Calculated properties

## (01-12) GaF3 with one additional GaF3 unit, reaction Ga(OCH3)* + F* + Si(CH3)3(OCH3)(g) → Ga(OCH3)2* + SiF(CH3)3(g) at the added Ga atom (originally bonded to 6 F), periodic surface cell, 2.01 nm² in area
ωB97M-V//r2SCAN+rVV10 results
remark: not checked against measurements; a state may be metastable
reaction energy of the ligand uptake step: -0.75 eV

## monoclinic ZrO2, Sr(Zr)-C(O) complex, charge -1, spin 1/2, on the O site with 3 Zr at a mean 2.09 Å, about C1 symmetry, nucleus: Zr with 7 O at 2.05 to 2.27 Å, 3.13 Å from the atom with the most spin
r2SCAN on HSE06 geometries results
remark: the sign means little, as η is near 1
⁹¹Zr nuclear quadrupole coupling constant (NQCC): -24.4 MHz

## clean GaN(10-10), O atom (in O4Ru; bonded to Ru) of reacted RuO4 (split into O3Ru (on Ga and N) and O (on Ga)), at a coverage of 1.01/nm²
HSE06 ΔSCF on r2SCAN+rVV10 geometries results
remark: its lab check passed, but had no case like this; other products may be lower; less sure, as electrons probably drifted into a level that the hole pulls down
O 1s binding energy (referenced to the vacuum level of the adsorbate-free surface, calibrated to one measured line): 535.51 eV

## supported Pd6 cluster on low-cristobalite SiO2(101) covered with OSiMe3 at 2.4 groups/nm² and OH at 2.4 groups/nm², lowest-energy structure found, unreacted with the surface
HSE06+D3(BJ)//r2SCAN+rVV10 results
remark: the same calculation in r2SCAN+rVV10 missed its lab check; may include a change of the surface itself; an atom lies within the surface; rests on an intact structure that is metastable against reacting with the surface
island binding energy per atom with respect to well-separated adatoms (> 0 if bound): 0.56 eV
dissociation energy into adsorbed 4-atom and 2-atom clusters: 1.26 eV

## amorphous In-Ga-Zn oxide (In:Ga:Zn = 5:1:6), O atom (neighbours In at 2.16 Å (which has 5 O), In at 2.16 Å (5 O), In at 2.26 Å (5 O), In at 2.27 Å (6 O); 2.71 Å from the defect) at an O vacancy (charge +2; the missing O was bonded to 3 In; nearest metals In at 2.1 Å, In at 2.3 Å, In at 2.4 Å, In at 3.0 Å and In at 3.2 Å)
HSE06 ΔSCF on r2SCAN geometries results
remark: not checked against measurements; a learned potential made the glass; without the cell's charged background, about 0.2 eV higher per unit of positive charge
core-electron binding energy shift ΔCEBE of O 1s from the O mean in the defect-free film: 0.34 eV

## ferroelectric TaLiO3 (R3c), Cl(i)
DD-RSH-CAM results
remark: a lower state may be missing; the guest may have taken a host atom's site; an unsure finite-size correction; this method missed its lab check
(5+/3+) charge transition level above the VBM: 2.17 eV
(5+/3+) charge transition level below the CBM: 4.37 eV

## the second transition state in the aqueous cleavage of the Zr-O bond of Zr(OH)3-OSi(OH)3 (a cluster model of a silicate of Zr) by HCl, 3 further explicit waters, etchant at 1 mol/L, its parts already together, a path on which the metal first binds the new group; at this point: 2 H transfers
B3LYP-D4/C-PCM results
zirconium–oxygen separation along the bond to the leaving group: 2.251 Å
abs(ν_imag): 615 1/cm

## Si(100)-(2×1):H (one H per dimer atom), reaction Si-H* + Ta(NtBu)(NEt2)3 → Si-Ta(NtBu)(NEt2)2* + HNEt2 (ligand exchange on a hydrogen-ended surface), simulation box cross-sectional area: 1.18 nm2
r2SCAN+rVV10 results
change in outward dipole moment per cell from the pre-reaction to the post-reaction surface (any gaseous product removed): 0.56 e Å

## hydroxylated bixbyite Y2O3(111) slab with 3.1 OH_br per nm² plus 0.5 adsorbed HCl per nm², periodic surface cell, 1.94 nm² in area
r2SCAN+rVV10 results
remark: from a provisional projection
initial mean ICOHP of intact Y–O backbonds, surface Y later bonded to 1 added Cl: -3.33 eV
post-modification mean ICOHP of surviving back bonds to O at surface Y bonded to 1 added Cl: -3.09 eV

## amorphous-phase InGaZnO4, In atom (neighbours O at 2.09, 2.14, 2.22, 2.22, 2.37 and 2.42 Å; nearest metal Ga at 3.03 Å; 4.07 Å from the defect) at an O vacancy with one H 2.9 Å away (charge 0; as H on metal; the missing O was bonded to 3 In and 1 Ga; the metals nearest to the vacant site are In at 1.8 Å, In at 2.2 Å, Ga at 2.2 Å, In at 3.4 Å and In at 3.6 Å)
LAK on r2SCAN geometries results
remark: not checked against measurements; a learned potential made the glass; it may ionize in a larger cell; the isotropic part lacks core polarization; this form is never the stable one in HSE06
a_iso(¹¹⁵In): 42.9 MHz
weakest principal hyperfine coupling to the indium-115 nucleus: 41.7 MHz
¹¹⁵In hyperfine coupling tensor principal component (intermediate in magnitude): 41.9 MHz
largest-magnitude eigenvalue of the In-115 hyperfine matrix: 45.0 MHz

## monoclinic HfO2, Zr(Hf)-Y(Hf) complex, 0 charge state, S = 1/2, symmetry close to C1
PBEsol on HSE06 geometries results
total hafnium spin population: -0.04 electrons
total oxygen spin population: 1.05 electrons
total yttrium spin population: 0.00 electrons
total zirconium spin population: 0.00 electrons

## beta-SiC, Fe(Si), 3C polytype, charge -1, spin 5/2, about Td symmetry, nucleus: Si with 4 C at 1.88 to 1.89 Å, 4.35 Å from the atom with the most spin, mean of 6 alike
PBEsol on HSE06 geometries results
net unpaired spin inside the atomic Voronoi polyhedron: 0.002 electrons

## SrF2(111), reaction Sr* + 2 F* + 2 SiI4(g) → Sr vacancy + SrI2(g) + 2 SiFI3(g) at a top Sr atom (originally bonded to 7 F), periodic surface cell, 1.29 nm² in area
rev-vdW-DF2//r2SCAN+rVV10 results
remark: r2SCAN+rVV10 missed its lab check on which materials etch
overall reaction energy per atom removed: 4.74 eV

## wurtzite ZnO (P63mc), N(O)-Cu(Zn) complex, charge -1, C3v symmetry, local vibrational mode: the highest of 2, 2-fold degenerate
HSE06 at r2SCAN's lattice results
remark: its lab check passed, but had no case like this; may lie within the host's longitudinal optical band
harmonic vibrational frequency: 632 1/cm

## the L12 Al3Sc(111) / 4 atomic planes of Mo2N (fcc metal with ordered N in half of its octahedral holes)(001) / L12 Al3Sc(111) junction, listed from the bottom up, matched at 3:5:3 surface cells, strained by up to 2.6%, close-packed rows parallel, the two leads twinned
r2SCAN + Landauer transport results
remark: this method missed its lab check on sharp joins of pure metals; an idealized interface
area-specific resistance: 4.67 fΩ m²
average probability of electron reflection: 71.7 %
ballistic Landauer conductance per unit area: 0.1534 ×10¹⁵ S/m²

## the transition state of the gas-phase protolysis SiH3N(CH3)2 + CH3SH → SiH2(N(CH3)2)(SCH3) + H2, singlet path
ωB97X-D3(BJ) results
hydrogen–hydrogen separation in the developing bond: 0.95 Å
Mayer bond order of the nascent H–H bond: 0.44